{"formula": "Sb2S3", "sg": "P21/m", "xc": "PBEsol", "magnetic moment [μB per atom]": 0.00}
{"formula": "NiCuH2", "sg": "R-3m", "xc": "r2SCAN", "magnetic moment [μB per atom]": 0.00}
{"formula": "LuZnGaO4", "sg": "P2/m", "xc": "r2SCAN", "magnetic moment [μB per atom]": 0.00}
{"formula": "CuScSeS", "sg": "C2/m", "xc": "HSE06", "magnetic moment [μB per atom]": 0.00}
{"formula": "Nb3Al2C", "sg": "P4132", "xc": "r2SCAN", "magnetic moment [μB per atom]": 0.00}
{"formula": "GaSn2TaO6", "sg": "R3", "xc": "r2SCAN+rVV10", "magnetic moment [μB per atom]": 0.00}
{"formula": "tetragonal ZrOS", "sg": "P4/nmm", "xc": "r2SCAN", "magnetic moment [μB per atom]": 0.00}
{"formula": "Li3TaS4", "sg": "P-43m", "xc": "r2SCAN+rVV10", "magnetic moment [μB per atom]": 0.00}
{"formula": "BaBeBP2", "sg": "Pmc21", "xc": "r2SCAN", "magnetic moment [μB per atom]": 0.00}
{"formula": "AlTaO4", "sg": "P2/c", "xc": "r2SCAN", "magnetic moment [μB per atom]": 0.00}
{"formula": "SrPt", "sg": "P63/mmc", "xc": "r2SCAN", "magnetic moment [μB per atom]": 0.00}
{"formula": "Er2MgZr", "sg": "Fm-3m", "xc": "r2SCAN", "remark": "4f moments left out", "magnetic moment [μB per atom]": 0.00}
{"formula": "AgZnGaS3", "sg": "Cm", "xc": "r2SCAN", "magnetic moment [μB per atom]": 0.00}
{"formula": "spinel Sn3N4", "xc": "HSE06", "magnetic moment [μB per atom]": 0.00}
{"formula": "TlF-I", "sg": "P4/nmm", "xc": "optB86b-vdW", "magnetic moment [μB per atom]": 0.00}
{"formula": "InNbS2", "sg": "P-6m2", "xc": "PBEsol", "magnetic moment [μB per atom]": 0.00}